Crystal	Space group	Case	Method	Remark	Result
W	Im-3m	ordered alloy with Si on 1 of 16 W sites, neutral W15Si cell of symmetry Pm-3m, in tension along [100], other stresses relaxed	r²SCAN	-	transverse strain perpendicular to the loading direction and to [010] at 1% tensile strain -0.3 %; transverse strain perpendicular to the loading direction and to [010] at 2.5% tensile strain -0.7 %; transverse strain perpendicular to the loading direction and to [010] at 5% tensile strain -1.4 %; transverse strain perpendicular to the loading direction and to [010] at 7.5% tensile strain -2.2 %; transverse strain perpendicular to the loading direction and to [010] at 10% tensile strain -3.0 %; transverse strain perpendicular to the loading direction and to [010] at 12.5% tensile strain -3.9 %
ScN	Fm-3m, #225	in tension along [110], other stresses relaxed	r²SCAN	past the first instability in r2SCAN	ε_trans along [001] at ε_axial = +22.5% -5.3 %; ε_trans along [001] at ε_axial = +25% -5.8 %; ε_trans along [001] at ε_axial = +27.5% -6.2 %; ε_trans along [001] at ε_axial = +30% -6.6 %; ε_trans along [001] at ε_axial = +32.5% -6.9 %; ε_trans along [001] at ε_axial = +35% -7.3 %
SiO2	P3121	α-quartz structure, in tension along [2-1-10], other stresses relaxed	r²SCAN	past the first instability in r2SCAN	ε_trans along [01-10] at ε_axial = +27.5% -0.8 %
ZrN	Fm-3m, #225	under a constant hydrostatic pressure of 4 GPa, in tension along [100], other stresses relaxed, stress and strain counted from the hydrostatic state	r²SCAN	-	ε_trans along [010] at ε_axial = +1% -0.2 %; ε_trans along [010] at ε_axial = +2.5% -0.4 %; ε_trans along [010] at ε_axial = +5% -0.8 %; ε_trans along [010] at ε_axial = +7.5% -1.1 %